{"compound": "cubic perovskite sodium tantalate", "system": "(001) biaxial strain, ε = +1%", "method": "PBEsol", "remark": "doubtful", "hole mass (harmonic mean over directions) [m_e]": 1.602}
{"compound": "HgZrCO", "space_group": "#156", "method": "mBJ", "hole mass (harmonic mean over directions) [m_e]": 1.545}
{"compound": "Si₂GeO₆", "space_group": "#5", "system": "uniaxial [100] strain of +1.5%, laterally clamped", "method": "GLLB-SC", "remark": "doubtful", "hole mass (harmonic mean over directions) [m_e]": 4.307}
{"compound": "B₂Te₅", "space_group": "#87", "method": "LAK", "hole mass (harmonic mean over directions) [m_e]": 0.384}
{"compound": "SiGe", "space_group": "#166", "system": "(101̄0) biaxial strain, ε = +1%", "method": "PBE", "remark": "doubtful: the gap is so narrow that the bands may be inverted", "hole mass (harmonic mean over directions) [m_e]": 0.069}
{"compound": "Ga₃AlAs₃Sb", "space_group": "#8", "method": "PBEsol", "hole mass (harmonic mean over directions) [m_e]": 0.082}
{"compound": "LaNbO4", "space_group": "Cmmm", "method": "mBJ", "hole mass (harmonic mean over directions) [m_e]": 1.496}
{"compound": "NaLiTaNbO₆", "space_group": "#146", "method": "PBEsol", "hole mass (harmonic mean over directions) [m_e]": 2.897}
{"compound": "In3Se2S", "space_group": "Cm", "system": "+2% biaxial strain in the (100) plane, other dimensions held", "method": "PBE+D3(BJ)", "hole mass (harmonic mean over directions) [m_e]": 0.135, "energy relative to the unstrained cell [meV/atom]": 4.364, "mean in-plane stress, positive in tension [GPa]": 1.190}
{"compound": "MgSn3O4", "space_group": "P4mm", "method": "r2SCAN+rVV10", "hole mass (harmonic mean over directions) [m_e]": 0.904}
{"compound": "In2GaAl2P5", "space_group": "Cm", "method": "mBJ", "hole mass (harmonic mean over directions) [m_e]": 0.349}
{"compound": "SnGe3SeTe3", "space_group": "Cm", "system": "+1% biaxial strain in the (001) plane", "method": "AM05", "hole mass (harmonic mean over directions) [m_e]": 0.268}